Computed values

aqueous complexation reaction [Ga(H2O)6]³⁺ + CH3O3S⁻ = [Ga(CH3O3S)(H2O)5]²⁺ + H2O, ligand, in any protonation state: methanesulfonate by ωB97M-V/C-PCM//B3LYP-D4 with no outer waters (remark: the same calculation in ωB97M-V/SMD missed its lab check) -> log10 of the binding constant at 25 °C 11.6
Hf0.5Zr0.5O2 (polar orthorhombic Pca2₁) doped with Ga on 18.8% of the cation sublattice and charge-balanced by vacancies on 4.69% of O sites, σ = 0, single SQS configuration, Hf13Zr13Ga6O61 by r2SCAN+rVV10 (remark: not checked against measurements) -> mean optical permittivity 4.69
amorphous indium gallium zinc oxide with an atomic ratio of In:Ga:Zn = 1:3:2, Zn atom (bonded to 4 O; 2.45 Å from the defect) at interstitial H (charge +1; as a hydroxyl; nearest metals Ga at 2.4 Å, Zn at 2.5 Å, Ga at 2.9 Å, In at 3.0 Å and In at 3.0 Å) by DFT (r2SCAN) (remark: not checked against measurements; a learned potential made the glass; without the cell's charged background, about 0.2 eV higher per unit of positive charge; with the core hole its sign may differ) -> initial-state Zn 1s binding-energy shift (relative to its element's mean in the defect-free film) 0.06 eV, initial-state Zn 1s binding-energy shift (relative to the same atom without the defect) 0.50 eV
chlorine interstitial (Cl_i) in amorphous In2O3, at a site where it rests at charge -1 as a chloride ion, with Cl bonded to In at 2.67 Å, In at 2.73 Å, In at 2.75 Å, In at 2.77 Å, In at 2.90 Å, Fermi level at the conduction band minimum, against ½Cl2 by DD-PBE0 (remark: a learned potential made the glass; not checked against measurements; one site in one model) -> formation energy (charge -1) -0.32 eV
the gas-phase ion-pair formation e⁻ + WMe4 → WMe3⁺ + CH3⁻ + e⁻ by B2GP-PLYP-D3(BJ)//ωB97X-D3(BJ) (remark: not checked against measurements; a ground state's spin is unsure) -> thermochemical threshold energy at 0 K 9.91 eV
hydroxylated m-HfO2(-111) slab with 2.3 singly coordinated and 2.3 bridge-bonded OH groups per nm² of surface, C atom (bonded to O and Co, and to O of the surface) of intact adsorbed CoCp(CO)2, 0.76 nm⁻² coverage by PBEsol ΔSCF on r2SCAN+rVV10 geometries (remark: not checked against measurements; a bond of the surface opens; less sure, as electrons probably drifted into a level that the hole pulls down) -> core-level C 1s binding-energy shift (relative to C bonded to O and Co in gaseous CoCp(CO)2) -0.50 eV
free pair of neutral chlorine and bromine atoms, lowest-energy state found, ratio of the interatomic potential to the unscreened nuclear repulsion by scalar-relativistic r2SCAN (remark: not checked against measurements) -> screening function (1.1 Å apart) 0.00929, screening function (1.2 Å apart) 0.00639, screening function (1.3 Å apart) 0.00424, screening function (1.4 Å apart) 0.00268, screening function (1.5 Å apart) 0.00156, screening function (1.6 Å apart) 0.000781
ScAl (space group Pm-3m), interstitial Sc, Sc-Sc dumbbell on Sc's site, oriented about ⟨101⟩ by r2SCAN + dilute-defect thermodynamics (remark: not checked against measurements) -> effective (Arrhenius) formation energy at 300 °C (stoichiometric crystal) 4.22 eV, effective (Arrhenius) formation energy at 300 °C (0.2 at.% excess Al) 4.79 eV, effective (Arrhenius) formation energy at 300 °C (0.2 at.% excess Sc) 3.81 eV
reaction HCl* → Cl* + H* on Si-terminated tetragonal MoSi2(112) precovered with 3.2 Cl per nm², slab area 1.24 × 10⁻¹⁴ cm² per cell by harmonic transition-state theory on rev-vdW-DF2 (remark: this method missed its lab check on clean surfaces' barriers; any barrier to entering the layer is left out) -> log10 of the reaction probability per collision from the gas (300 °C, if the layer doesn't block it) -1.5
interstitial O2 molecule in a-GaZnO with Ga:Zn = 1:2, site by a void, relaxed structure for q = 0: triplet O2, zero metal coordination on each O by DFT (r2SCAN) (remark: a learned potential made the glass; not checked against measurements, and a related check on crystals missed; one site in one model; includes a lasting rearrangement of the glass) -> effective correlation energy U -0.16 eV
a free-standing (001) film of 6 cation layers cut from polar orthorhombic (Pca21) Hf0.5Zr0.5O2, polar axis c, Hf and Zr in alternate planes, with 1 × (3 O replaced by 2 N) on each face per 26 Å² cell, faces named by its polarization as cut by r2SCAN on r2SCAN+rVV10 geometries (remark: not checked against measurements; the film left that phase as it relaxed, and what it became depends on the search; rough, as the bare film leaves this phase) -> energy change from the bare film (per 3 O replaced by 2 N, taking up NH3 and giving off H2O, negative if favorable) 5.659 eV
TiN(111), with a full layer of NH in the places of the next N, band of the N-H stretch of NH bonded to three Ti (12 modes per cell), 0.9 nm² cell by rev-vdW-DF2 (remark: such values missed their lab check in r2SCAN+rVV10; an idealized termination) -> harmonic wavenumber (intensity-weighted mean) 3375 cm-1
wurtzite ZnO (space group P63mc), Cu on Zn's site next to F on O's site, charge +1, spin 1/2, about Cs symmetry, nucleus: Zn with 4 O at 1.96 to 2.00 Å, 3.1 Å from the atom with the most spin, mean of 2 alike by PBEsol on HSE06 geometries (remark: the isotropic part lacks core polarization) -> isotropic ⁶⁷Zn hyperfine coupling a -2.25 MHz, axial ⁶⁷Zn hyperfine coupling b (A∥ = a + 2b) -0.56 MHz
2H-tungsten(IV) selenide, substitutional Sn impurity at the Se site (Sn_{Se}), chemical potentials referenced to the elemental phases by hybrid DFT (HSE06) (remark: not checked against measurements) -> formation energy with Fermi level in mid gap 3.29 eV, most stable charge with Fermi level in mid gap -1 e, formation energy with Fermi level at valence band top (charge +1) 3.37 eV, formation energy with Fermi level at valence band top (charge 0) 3.40 eV, formation energy with Fermi level at valence band top (charge -1) 4.05 eV, formation energy with Fermi level at valence band top (charge -2) 5.15 eV
amorphous SiO2 surface model (OH coverage = 4.1 nm⁻²), band of the O-H stretch of hydrogen-bonded OH bonded to Si (the 2nd highest in wavenumber of 3 such; one mode per cell) at the reacting site before the step O-H* + O-Hf(C5H5)(NMe2)2* → (O)2Hf(C5H5)(NMe2)* + HNMe2 (earlier: HfCp(NMe2)3 binds at O-H and loses NMe2 as HNMe2), computational cell 1.5 nm² in area by r2SCAN+rVV10 (remark: one small patch, and a learned potential made the glass) -> mean length of the stretching bonds 0.979 Å, Cartesian force constant between the bond's two atoms (along the bond) 40.7 eV/Å², hydrogen-bond length from H to O 1.68 Å
HfSi (space group Pnma), (011) surface, outer planes as cut: Si2/Si2/Hf2/Hf2 at depths of 0.0/0.7/1.5/2.2 Å, axes: 6.9 × 3.8 × 5.2 Å by r2SCAN+rVV10//rev-vdW-DF2 (remark: not checked against measurements) -> work function 5.18 eV
the reaction SiCl3OCH(CH3)2* → CH3CH(CH3)O* + SiCl3* on Si-terminated C49-TiSi2(021) (axes a < c < b) by harmonic transition-state theory on RPBE//rev-vdW-DF2 (remark: a lower path, on which other bonds change too, may exist; the reactant is unbound in this method, so this means little) -> log10 of the forward rate constant in s⁻¹ (200 °C) -8.0, log10 of the forward rate constant in s⁻¹ (300 °C) -4.6, log10 of the forward rate constant in s⁻¹ (400 °C) -2.3
reaction Ni(dmap)2* → Ni(CH3N(CH2)CH2CH(CH3)O)(dmap)* + H* on Ni-terminated δ-Ni2Si(100) (axes b < a < c), dmap: 1-dimethylamino-2-propoxide by r2SCAN+rVV10//rev-vdW-DF2 (remark: this method puts whole depositions too far uphill) -> reaction energy (each species adsorbed separately) -0.54 eV
amorphous-phase Zr2Al2O7, reaction Al-O + H2O → Al-OH + H-O of one molecule with one Al-O bond, at one 1.75 Å bond of the attacked AlO4 unit, selected for low transition-state energy, the leaving O bound to 2 Al and 1 Zr at 108° and 112° from the bond by rev-vdW-DF2 on r2SCAN+rVV10 geometries (remark: the same calculation in r2SCAN+rVV10 missed its lab check on reaction energies; a learned potential made the glass; other bonds change too; the search is unsure in glasses with a metal; the molecule falls apart with no barrier; the attacked bond doesn't fully break) -> reaction energy (from the free gas and the empty glass, negative if favourable) -0.18 eV
V_O near the interfaces of a HfO2/SiO2 bilayer on Si(001), 0.3 Å into the Si from interface 1, the upper (001) face of Si against SiO2, total charge 0, reaction: among the atoms of Si-Si + HCl, a step that breaks Si-Si, Hf-Cl and O-H and forms Si-H, Si-Cl and Si-H by r2SCAN + harmonic transition-state theory (remark: one path at one site in one model; a more direct path may be much lower; an end point may not be fully relaxed; more than one step, with one saddle converged; only H's modes are counted; no tunnelling; not checked against measurements) -> kinetic isotope effect on the forward rate, hydrogen over deuterium (at 125 °C) 3.4, kinetic isotope effect on the forward rate, hydrogen over deuterium (at 400 °C) 2.1
low-density a-InGaZnO4 (ρ = 4.75 g/cm³), In atom (neighbours O at 2.09, 2.16, 2.18, 2.35 and 2.39 Å; nearest metal In at 3.15 Å; 2.32 Å from the defect) at an O vacancy (charge +1; the missing O was bonded to 3 In and 1 Ga; nearest metals In at 2.3 Å, Ga at 2.3 Å, In at 2.4 Å, In at 2.5 Å and In at 3.6 Å) by LAK on r2SCAN geometries (remark: not checked against measurements; a learned potential made the glass; the isotropic part lacks core polarization; this form is never the stable one in HSE06) -> isotropic ¹¹⁵In hyperfine coupling 977 MHz, principal ¹¹⁵In hyperfine value (smallest in size) 927 MHz, principal ¹¹⁵In hyperfine value (middle in size) 928 MHz, principal ¹¹⁵In hyperfine value (largest in size) 1077 MHz
gas-phase silylation Rh(acac)(cod) + Si2H6 → Rh(SiH3)(cod) + SiH3OC(CH3)(CHC(CH3)(O)), acac: acetylacetonate, cod: 1,5-cyclooctadiene by ωB97M-V//ωB97X-D3(BJ) (remark: not checked against measurements; a far lower saddle may exist) -> transition-state enthalpy at 298 K (relative to the separated reactants, singlet path, step 1 of 2) 42.3 kJ/mol
aqueous-phase ligand exchange [Cu(C2H4NO2)(H2O)4]⁺ + C2H4NO2⁻ → [Cu(C2H4NO2)2(H2O)] + 3 H2O, ligand, in any protonation state: glycinate by LC-ωPBE-D3(BJ)/SMD//B3LYP-D4 with no outer waters (remark: the same calculation in ωB97M-V/SMD missed its lab check; the method's mean absolute error on like measurements is 8.8 log units) -> log10 of the binding constant at 25 °C 18.8
cubic lead monotelluride (PbTe) (space group Fm-3m), cleavage along the (100) plane, both surfaces Pb–Te terminated, initial interplanar distance 3.27 Å at the cleavage plane by DFT (r2SCAN) -> traction (at a rigid opening of 1.4 Å) 1.82 GPa, traction (at a rigid opening of 1.9 Å) 0.97 GPa, traction (at a rigid opening of 2.6 Å) 0.36 GPa, traction (at a rigid opening of 3.6 Å) 0.09 GPa